compound; space group; system; functional; frequency below which heat is carried (50%) [cm-1]; frequency below which heat is carried (90%) [cm-1]
FeAlF6; R-3; at 300 K; r2SCAN+U; 91; 272
NiPtC6N6; No. 225; temperature: 300 K; r2SCAN meta-GGA; 62; 162
SnCu2S3; No. 36; temperature: 300 K; r2SCAN meta-GGA; 37; 78
VSnCa2O6; No. 14; temperature: 300 K; r2SCAN+U; 84; 224
SnCaO3; No. 62; temperature: 600 K; r2SCAN meta-GGA; 77; 333
GaGeO3; No. 162; temperature: 600 K; r2SCAN meta-GGA; 64; 163
Rh2Al5; P63/mmc; at 600 K; r2SCAN meta-GGA; 67; 148
Cu3CsS2; No. 164; temperature: 300 K; r2SCAN+rVV10; 38; 77
Mg2GeO4; No. 227; temperature: 300 K; r2SCAN meta-GGA; 104; 277
KV5Se8; Cm; at 300 K; r2SCAN meta-GGA; 40; 101
CrBON; Pmc21; at 300 K; r2SCAN meta-GGA; 169; 390
ordered ZnGe0.5Si0.5N2; No. 121; temperature: 600 K; r2SCAN meta-GGA; 81; 187